Computed values

DFT-r2SCAN run on MgAgAs-type ErAuSn finished: optical permittivity ε_opt = 19.3, ε_ionic = 0.96, refractive index (RI) = 4.40, birefringence δ = 0.000, below-gap reflectance = 0.396, electronic polarisability = 15.0 Å³ per formula unit
DFT-HSE06 run on lead beryllium fluoride PbBeF4 (Pnma) finished: optical permittivity ε_opt = 2.50, refractive index (RI) = 1.58, birefringence δ = 0.013, below-gap reflectance = 0.051, electronic polarisability = 6.48 Å³ per formula unit [experiment: PbBeF4 (phase not stated): refractive index 1.612 (at 589 nm, least principal value)]
DFT-HSE06 run on Na3OCl (Pm-3m) finished: optical permittivity ε_opt = 2.56, refractive index (RI) = 1.60, birefringence δ = 0.000, below-gap reflectance = 0.053, electronic polarisability = 7.27 Å³ per formula unit
DFT-HSE06 run on strontium hafnium titanium oxide Sr2HfTiO6 (Fm-3m) finished: optical permittivity ε_opt = 4.38, refractive index (RI) = 2.09, birefringence δ = 0.000, below-gap reflectance = 0.125, electronic polarisability = 16.3 Å³ per formula unit
DFT-HSE06 run on LiScGe2O6 (P21/c) finished: optical permittivity ε_opt = 3.19, refractive index (RI) = 1.79, birefringence δ = 0.005, below-gap reflectance = 0.080, electronic polarisability = 11.8 Å³ per formula unit
DFT-HSE06 run on FeZrSbO6 (P312) finished: optical permittivity ε_opt = 4.51, refractive index (RI) = 2.12, birefringence δ = 0.083, below-gap reflectance = 0.129, electronic polarisability = 13.4 Å³ per formula unit
DFT-r2SCAN run on zinc chromium oxide ZnCrO4 (Cmcm) finished: optical permittivity ε_opt = 4.42, ε_ionic = 5.70, refractive index (RI) = 2.10, birefringence δ = 0.210, below-gap reflectance = 0.126, electronic polarisability = 9.10 Å³ per formula unit
r2SCAN+U and HSE06 run on NiV2Te2O10 (P-1) finished: optical permittivity ε_opt = 5.26, ε_ionic = 17.0, refractive index (RI) = 2.29, birefringence δ = 0.282, below-gap reflectance = 0.154, electronic polarisability = 25.0 Å³ per formula unit